Simulation summary

Ta2N in P-31m, Ni on N's site, the lowest of the inequivalent sites by r2SCAN meta-GGA (remark: not checked against measurements) => defect formation energy of dissolved Ni, chemical potentials set by bulk Ni and N2 5.49 eV